Computed values

Crystal & Symmetry & System & Method & Energy difference ΔE with respect to the unstrained lattice [meV atom⁻¹] & Stress along the uniaxial loading direction (positive for tension) [GPa] \\
\hline
Bi1 Mg2 Rb2 Sb1 & P4mm & uniaxial strain ∥ [001]: -1% & DFT (PBE) & 0.258 & -0.220 \\